Calculated properties

| Compound | Symmetry | Case | Method | Remark | Result | observed |
|---|---|---|---|---|---|---|
| tetragonal TiAuGa2 | P4/mmm | - | BLYP | - | computed band-gap energy 0.00 eV | - |
| tetragonal Hf2WPd | P4/mmm | +1.5% strain applied along the [110] axis | PBEsol | without LO-TO splitting | maximum zone-center phonon frequency (no LO-TO splitting) 168 cm-1 | - |
| trigonal WTiS2Se2 | P3m1 | - | rVV10 | - | lowest optical phonon frequency at Γ (imaginary shown as negative) 22.42 cm-1 | - |
| K2CdSnS4 | I-4 | at 0.5 GPa | HISS+SOC | - | computed band-gap energy 3.37 eV | K2CdSnS4 (monoclinic) at ambient pressure: band gap = 2.2 eV |
| rhombohedral CaZn2TeO6 | R3 | - | PBEsol | - | electron effective mass m* 0.31 m₀ | - |
| cubic Nd3PbN | Pm-3m | - | HSE06 | - | computed band-gap energy 0.00 eV | - |
| monoclinic CuHg2AlTe4 | Cm | - | r²SCAN | - | lowest optical phonon frequency at Γ (imaginary shown as negative) 19.05 cm-1 | - |
| orthorhombic LiNO2 | Imm2 | - | MACE-MPA-0 (machine-learned potential) | - | average volume per atom 10.7 A^3/atom | - |
| trigonal Sc2CH2 | P-3m1 | +1% equibiaxial strain in (0001) | rMS-RPBEl | - | average volume per atom 11.2 A^3/atom | - |
| triclinic ordered MgBe2Se0.5S2.5 | P1 | - | optB86b-vdW | - | computed band-gap energy 2.97 eV | - |
| InSeO3F | P21/m | - | HSE06 | - | computed minimum direct band gap 5.273 eV | - |
| tetragonal WRu2Ni | I4/mmm | - | SevenNet-0 (machine-learned potential) | - | bulk elastic modulus 286 GPa | - |